{"compound": "Sb2SiS6", "space_group": "#15", "method": "r²SCAN+rVV10", "exfoliation energy [meV/Å²]": 15.5}
{"compound": "FeO(OH)·H2O", "space_group": "#1", "method": "r²SCAN+U+rVV10", "bulk modulus [GPa]": 71}
{"compound": "YSbSe4", "space_group": "#8", "method": "r²SCAN+rVV10", "density [g/cm³]": 5.39, "energy above competing phases [meV/atom]": 17, "cohesive energy [eV/atom]": 4.02}
{"compound": "TiCrAs", "space_group": "P-62m", "system": "double counting: fixed, bands: r2scan, kelvin: 600", "method": "r²SCAN+DMFT at 600 K with a fixed double counting, paramagnetic", "paramagnet's gap by DMFT [eV]": 0.0, "paramagnet's largest lasting local moment along one axis by DMFT [μB]": 1.09, "largest instantaneous local moment along one axis by DMFT [μB]": 2.30}
{"compound": "Sn4As2Se", "space_group": "#160", "method": "r²SCAN+rVV10", "net magnetic moment [μB per atom]": 0.00}
{"compound": "SiO", "space_group": "#63", "method": "r²SCAN+rVV10", "formation energy [eV per atom]": -1.84, "observed": "SiO (amorphous): formation enthalpy = -445.6 kJ/mol (298 K, recalculated from heats of solution; sublimed and condensed at 900 C, HF solution calorimetry)"}
{"compound": "calcium magnesium iron oxide (Ca4MgFe8O17)", "space_group": "#5", "method": "r²SCAN+U", "calculated least direct gap [eV]": 1.69}
{"compound": "thallium praseodymium manganese telluride (TlPr2MnTe5)", "space_group": "#55", "method": "DFT-r2SCAN", "remark": "4f moments left out; the magnetic order is undecided", "net magnetic moment [μB per atom]": 0.44}
{"compound": "SrRu2SiBi2", "space_group": "P1", "method": "DFT-r2SCAN", "volume [Å³ per atom]": 24.1}
{"compound": "molybdenum manganese boride (Mo2MnB2)", "space_group": "#127", "system": "double counting: fixed, bands: r2scan, kelvin: 600", "method": "r²SCAN+DMFT at 600 K with a fixed double counting, paramagnetic", "paramagnet's gap by DMFT [eV]": 0.0, "lasting local moment by DMFT [μB]": 1.79, "instantaneous local moment by DMFT [μB]": 2.48}
{"compound": "scandium palladium hydride (Sc3PdH4)", "space_group": "#123", "method": "DFT-r2SCAN", "net magnetic moment [μB per atom]": 0.00}
{"compound": "Ba(BF4)F", "space_group": "#4", "system": "(110)-oriented surface", "method": "DFT-r2SCAN", "surface energy [J/m²]": 0.37}